Rb2SeI6 [Fm-3m] by DFT-r2SCAN → bulk modulus 12 GPa
rhombohedral Co2Rh2Ru3 [R-3m, rhombohedral] by MACE-MPA-0 (machine-learned potential) → bulk modulus 256 GPa
monoclinic TaScS4 [P2/m, monoclinic] by HSE06+D3(BJ) → bulk modulus 47 GPa
tetragonal TlAgTe2 [I-42d, tetragonal], on the lattice of AgInTe2 by PET-OMat-S (machine-learned potential) → bulk modulus 39 GPa
WPd [P4/nmm] by PET-MAD-S 1.6 (machine-learned potential) → bulk modulus 222 GPa
trigonal Ni2Co7 [P-31m, trigonal] by MEAM (force field) → bulk modulus 207 GPa
trigonal SrAt2 [P-3m1, trigonal] by HSE06+D3 → bulk modulus 9 GPa
tetragonal LiIr4Ca2Si3 [P-4m2, tetragonal] by DFT-r2SCAN → bulk modulus 150 GPa
trigonal Ta3TiC2Pb2 [P3m1, trigonal], on the lattice of Ta3TiC2Ge2 by PET-OMat-S (machine-learned potential) → bulk modulus 292 GPa
Hf8Co4As3P [Cm] by PET-OMat-S (machine-learned potential) → bulk modulus 149 GPa
cubic Cu7Zn [Fm-3m, cubic] by GFN1-xTB (tight binding) → bulk modulus 62 GPa
C5H4Cl2OS2 [C2/c] by r2SCAN+D3(BJ) → bulk modulus 12 GPa